Compound & Space group & System & Theory & Result \\
\hline
(10-11)-oriented rhombohedral B6 Ca1 O18 Sr6 Zr1 surface & R-3 & O-terminated, with B beneath and, on the other side, Sr-terminated, with 2 O beneath & r2SCAN & mean surface excess energy per unit area 1.01 J/m^2; occupied surface-state energy relative to the VBM 0.67 eV; isotropic part of the mean tensile surface stress -0.1 N/m \\
(10-11)-oriented rhombohedral Ce1 Mg2 Ni9 surface & R-3m & Ce-terminated, with Ni beneath and, on the other side, Ni-terminated, with Mg beneath & r2SCAN & mean surface excess energy per unit area 1.92 J/m^2; isotropic part of the mean tensile surface stress 1.4 N/m \\
Fe2(OH)3Cl & C2/m & (11-1) surface, ending in Cl over OH and, on the other side, ending in O2H2 over 2 Fe & r2SCAN+U & mean surface excess energy per unit area 0.41 J/m^2; isotropic part of the mean tensile surface stress 0.6 N/m \\
(110)-oriented tetragonal Cu1 Fe2 In1 Se4 surface & I-42m & Se-terminated, with 2 Fe beneath and, on the other side, CuInSe2-terminated, with Se beneath & r2SCAN & mean surface excess energy per unit area 0.40 J/m^2; isotropic part of the mean tensile surface stress 0.3 N/m \\